First-principles data

## rhombohedral LAO (R-3c, #167), substitutional Bi impurity at the Al site, charge 0, atom: Al with 6 O at 1.78 to 1.95 Å, 3.8 Å from the defect
PBEsol ΔSCF on r2SCAN geometries results
remark: such values missed their lab check, which had only other elements
Al 2p BE shift vs. pristine crystal: -0.29 eV